{"formula": "reaction Mo((CH3)3CN)2(CH3)Cl* + H* → Mo((CH3)3CN)2Cl* + CH4* on Mo(110)", "xc": "harmonic transition-state theory on rev-vdW-DF2", "remark": "this method missed its lab check on barriers; further bonds break past the saddle", "300 °C reverse rate constant per site at unit coverages, log10(k/s⁻¹)": 4.3}
{"formula": "the aqueous cleavage of the Si-N bond of Si(NH2)2F-NHSiH3 (a cluster model of silicon nitride) by water", "case": "4 further explicit waters, in pure water, an alternative to the lowest path found, associative path", "xc": "LC-ωPBE-D3(BJ)/SMD//B3LYP-D4", "remark": "this method missed its lab check; ωB97M-V's Si-N barriers are far below those from measured etch rates", "overall free-energy barrier ΔG‡ (25 °C, largest climb from the reactants or any earlier minimum) [kJ/mol]": 53.9}
{"formula": "SiH2(NHtBu)2 adsorbed on bare TiN(100)", "case": "coverage 0.56 per nm², intact", "xc": "r²SCAN+rVV10", "shortest adsorbate–surface N–Ti distance [Å]": 2.39, "shortest adsorbate–surface H–Ti distance [Å]": 1.96, "shortest adsorbate–surface Si–N distance [Å]": 1.74, "largest Δd(Si-H) on adsorption [Å]": 0.135, "largest Δd(Si-N) on adsorption [Å]": 0.087, "largest Δd(C-N) on adsorption [Å]": 0.031}
{"formula": "ZnEt2 adsorbed on hydroxylated bixbyite Y2O3(111), with 3.1 bridging OH per nm²", "case": "undissociated, 0.52 molecules/nm²", "xc": "r²SCAN+rVV10", "shortest adsorbate–surface C–Y distance [Å]": 2.93, "shortest adsorbate–surface Zn–O distance [Å]": 2.03, "largest Δd(Zn-C) on adsorption [Å]": 0.079}
{"formula": "zinc-blende BP", "case": "Hf_{B} defect", "xc": "r²SCAN with HSE06 band edges", "remark": "this method missed its lab check", "highest stable defect charge state [e]": 1, "minimum stable charge q_min [e]": 0.00}
{"formula": "V_O near the a-Al2O3/a-InGaZnO4 interface", "case": "site in the amorphous InGaZnO4 film, 5.1 Å off interface 1, bonds to 2 gallium and 2 zinc", "xc": "HSE", "remark": "one site in one model; includes a wider rearrangement of the stack; not converged with the cell's size; a lower structure may be missing; this method missed its lab check", "effective correlation energy U (negative for negative-U behavior), charge state +1 [eV]": -1.56}
{"formula": "gas-phase reaction ZnMe(NEt2) → ZnMe(NHEt) + C2H4", "xc": "transition-state theory on ωB97M(2)//PBE0-D3(BJ)", "remark": "not checked against measurements", "log10 of the high-pressure-limit rate constant in s⁻¹ at 200 °C": -16.3, "log10 of the high-pressure-limit rate constant in s⁻¹ at 300 °C": -11.0, "log10 of the high-pressure-limit rate constant in s⁻¹ at 400 °C": -7.3}
{"formula": "gaseous isopropoxodimethylindium (InMe2(OiPr))", "case": "C atom (bonded to 3 H and In; one of 2 alike), free molecule", "xc": "PBEsol ΔSCF on r²SCAN+rVV10 geometries", "remark": "its lab check passed, but lacked some of these elements", "C 1s BE (vs. E_vac, one-point calibration to experiment) [eV]": 289.86, "ΔEB(C 1s) relative to C bound to 4 H in CH4(g) [eV]": -0.98}
{"formula": "gas-phase dissociative electron attachment e⁻ + Htriaz → CH3CHNNNHCH(CH3)2⁻ + CH3", "case": "parent molecule: 1,3-diisopropyltriazene", "xc": "PBE0-D3(BJ)//ωB97X-D3(BJ)", "remark": "not checked against measurements", "0 K thermochemical threshold energy [eV]": 2.31}
{"formula": "the reaction Ru(cod)(CO)3* → Ru(cod)(CO)2* + CO* on Ru(0001)", "case": "cod: 1,5-cyclooctadiene", "xc": "rev-vdW-DF2", "remark": "the saddle is mainly another motion than the bond's breaking", "r(Ru···O) of the scissile bond in the transition structure [Å]": 2.50, "abs(ν_imag) at the TS, rigid slab [cm^-1]": 41, "Q_ads^TS (Bader, net) [e]": -0.91, "ZPVE correction to the forward barrier height [eV]": 0.01}
{"formula": "amorphous SiO2 with 4.1 OH per 100 Å² of surface", "case": "reaction Ru(tmm)(CO)3 → Ru(tmm)(CO)2* + CO (Ru(tmm)(CO)3 = tricarbonyl(trimethylenemethane)ruthenium) at a full inhibitor layer of trimethoxy(propyl)silane (bound by Si(nPr)(OMe)3 + H* → SiC5H13O2* + CH4O; 2.8 per nm²), less one molecule per cell,, 1.45 nm² supercell", "xc": "r²SCAN+rVV10", "remark": "an unconfirmed saddle; one patch of a glass that a learned potential made; the slab has a lower form", "Bader charge on the reacting O atom in the transition state [e]": -1.49, "Bader charge on the reacting Ru atom in the transition state [e]": 0.89, "Bader charge on the reacting C atom in the transition state [e]": 1.15}
{"formula": "4-atom ruthenium cluster on the (0001) surface of cobalt", "case": "adsorbed without reacting with the surface", "xc": "RPBE", "remark": "the same calculation in r2SCAN+rVV10 missed its lab check; its magnetic state differs between methods", "energy of the heaped or upright form less the flat-lying form [eV]": 1.65}